Simulation summary

When the band of the antisymmetric C-H stretch of CH3 bonded to O (6 modes per cell) at the reacting site after the step O-H* + Hf(OMe)4 → O-Hf(OMe)3* + MeOH on hydroxylated (-111) surface of monoclinic HfO2 with 2.3 terminal OH/nm² and 2.3 bridging OH/nm² (1.3 nm² cell) is calculated with rev-vdW-DF2 (remark: such values missed their lab check in r2SCAN+rVV10; the product may have lower forms), the harmonic wavenumber (intensity-weighted mean) is 2977 cm-1.

When a C atom (in C11H21O2; bonded to 2 C and O) of reacted 2,2,6,6-tetramethyl-3,5-heptanedione (enol) (turned into C11H21O2 (with H from the slab, on Si)) on Si(100)-(2×1):H with H–Si–Si–H dimers (coverage 0.42 per nm²) is calculated with r²SCAN ΔSCF on r²SCAN+rVV10 geometries (remark: its lab check passed, but had no case like this; other products may be lower), the core-level C 1s binding energy (from the vacuum level of the adsorbate-free surface, calibrated to one measured line) is 290.47 eV.

When the isolated neutral B–Re diatomic system (lowest electronic state found) is calculated with scalar-relativistic r²SCAN, the energy of the next electron configuration found above the lowest (0.7 Å apart) is 0.51 eV, the energy of the next electron configuration found above the lowest (0.8 Å apart) is 0.06 eV, the energy of the next electron configuration found above the lowest (0.9 Å apart) is 0.56 eV, the energy of the next electron configuration found above the lowest (1 Å apart) is 0.12 eV, the energy of the next electron configuration found above the lowest (1.1 Å apart) is 0.58 eV and the energy of the next electron configuration found above the lowest (1.3 Å apart) is 0.89 eV.

When a Ga atom (bonded to 4 O at 1.77 to 1.93 Å) in amorphous InGaZnO4 of low density (5.24 g/cm³) (defect-free, quenched sample 1) is calculated with r²SCAN with semicore states (remark: such values missed their lab check; a learned potential made the glass; the sign means little, as η is near 1), the quadrupole coupling C_Q of ⁷¹Ga is 23.6 MHz.

When the reaction CHCCHCCH* → CHCCHCC* + H* on Ru(0001) is calculated with r²SCAN+rVV10//rev-vdW-DF2 (remark: the same calculation in rev-vdW-DF2 missed its lab check), the activation barrier from the adsorbed reactant is 0.86 eV.

We ran DFT-HSE06 on the hydrogen-carbon pair (H_{i}–C_{O}) in corundum (aluminium oxide) (charge 0, spin 1/2, about C1 symmetry, nucleus: O with 4 Al at 1.86 to 1.99 Å, 2.72 Å from the atom with the most spin) and found that its principal ¹⁷O hyperfine value (smallest in size) is -7.25 MHz, its principal ¹⁷O hyperfine value (middle in size) is -7.29 MHz, its principal ¹⁷O hyperfine value (largest in size) is -25.0 MHz and its core-polarization part of the isotropic ¹⁷O hyperfine coupling is 4.58 MHz.

When the reaction O-H* + MoCp2H2 → O-MoH(C5H5)2* + H2 (MoCp2H2 = bis(cyclopentadienyl)dihydridomolybdenum) at a full inhibitor layer of bis(dimethylamino)dimethylsilane (bound by SiMe2(NMe2)2 + H* → SiC4H12N* + C2H7N; 2.1 per nm²), less one molecule per cell, on amorphous SiO2 with 4.1 OH per 100 Å² of surface (1.45 nm² cell, gas at 10 Pa) is calculated with transition-state theory on r²SCAN+rVV10 (remark: not checked against measurements; a spectator ligand has slipped on or left its metal; includes a rearrangement of the surface; one patch of a glass that a learned potential made; the reference layer relaxed to a lower form; the slab has a lower form; with estimated vibrations), the log10 of the net rate per site in s⁻¹, ignoring competing reactions (150 °C) is -23.5, the log10 of the net rate per site in s⁻¹, ignoring competing reactions (250 °C) is -19.1 and the log10 of the net rate per site in s⁻¹, ignoring competing reactions (350 °C) is -16.1.

We ran RPBE on PH3 adsorbed on Ir(111), with a quarter layer of O in fcc hollows (2×2) (coverage 0.98 per nm², reacted: split into PH (on Ir and O), OH (with O from the surface, unbound) and H (on Ir), 2 P-H bonds opened) (remark: not checked against measurements; other products may be lower) and found that its reactive adsorption energy from the gas (negative if exothermic) is -2.71 eV.